Simulation summary

Crystal, Case, Functional, Remark, "E_T,vert(+2→+1) − E_V(GaN) [eV]", "E(q = +1, geometry of q = +2) − E(q = +1, relaxed geometry) [eV]", "E_T,vert(+1→+2) − E_V(GaN) [eV]", "E(q = +2, geometry of q = +1) − E(q = +2, relaxed geometry) [eV]", Mass-weighted displacement ΔQ between charge states +2 and +1 [amu^½ Å]
gallium vacancy near the interface of SiO₂ with the two polar faces of GaN, "6.0 Å into the GaN from interface 1, the Ga face, (0001), of GaN against SiO2, at a site bonded to 4 N", HSE, one site in one model; a metastable level; the defect moves or rebonds away from this site; this method missed its lab check, 2.00, 0.94, 0.26, 0.80, 2.0